A neutral Au-on-Cu antisite in AuCu (Pmma) (32-site supercell, μ_Cu at the Cu-rich limit) was studied in r2SCAN, where its energy of formation equals 0.5 eV.
The (110) surface plane of Co2PtNi2 (I4/mmm) (3.6 Å thick film) was studied in EAM (force field), where its surface energy equals 2.3 J m⁻².
Within HSE06, ordered InTa0.5Nb0.5O4 (C2) (remark: doubtful: it includes the strain energy of another functional's geometry) is found to have an energy relative to the composition-weighted average of InTaO4 and InNbO4 in their C2 forms of 0.363 meV atom⁻¹.
Pt substituting for Ag (site 1 of 2) in Fr2Ag2HfSe4 (C2) (1 in 8) was studied in PBEsol, where its net spin magnetization integrated over the cell equals 1 μB and its largest atomic spin magnetic moment equals 0.381 μB.
Pd on the Pt site in Y2Pt (Pnma) (1/8 substitution) was studied in PBEsol, where its DOS within ~0.4 eV of E_F equals 0.935 states/eV per atom.
Within HSE12, a freestanding sheet of InGeTe (R-3m) (layer number N = 1) is found to have an IP of 5.6 eV.
Within r2SCAN, a neutral In vacancy in wurtzite InN (P63mc) (36-atom simulation cell) is found to have a net spin magnetization integrated over the cell of 3.075 μB and a largest atomic spin magnetic moment of 0.540 μB.
The (10-11) surface plane of Hf2CN4 (P-3m1) (14.2 Å thick film) was studied in PBEsol, where its CBM depth below vacuum equals 3.0 eV.